DFT results

Compound & Space group & Case & Theory & Lowest zone-centre optic mode frequency (negative when imaginary) [cm^-1] \\
\hline
As3 Ga1 In2 & Imm2 & fixed In$_2$GaP$_3$ cell & PET-OMAD-S+D3(BJ) (machine-learned potential) & 22.26 \\